Simulation summary

rev-vdW-DF2 run on α-cristobalite SiO₂(101) surface with 4.9 single silanol groups per nm², band of the Si-O stretch of OH bonded to Ru and Si (mixed with the bend of CH bonded to two C and Ru; one mode per cell) at the reacting site after the step O-H* + RuCp2 → O-Ru(C5H5)* + CpH, in-plane cell area of 1.6 nm² (remark: the product may have lower forms) finished: average bond length for the stretching mode = 1.675 Å